Crystal, Method, Remark, log10 of the forward rate constant in s⁻¹ at 200 °C, log10 of the forward rate constant in s⁻¹ at 300 °C, log10 of the forward rate constant in s⁻¹ at 400 °C, Base-10 logarithm of the per-site reverse rate constant in s⁻¹ at 300 °C and unit coverages
elementary step SiH(CH3)2* + * → Si(CH3)2* + H* on Pt(111), harmonic transition-state theory on RPBE//rev-vdW-DF2, no saddle was found on the path, 13.0, 13.1, 13.1, 3.9